With r2SCAN, we obtain for BiInO₃ (bismuth indium oxide) [R3̄, rhombohedral] a shortest In–O distance of 2.16 Å and a shortest Bi–O distance of 2.31 Å.
With r2SCAN, we obtain for the Mg-Pt-Cu compound MgPt₂Cu [I4/mmm, tetragonal] a hyperbolic window width of 0.00 eV and an interband ε2 averaged over 800–2500 nm of 27.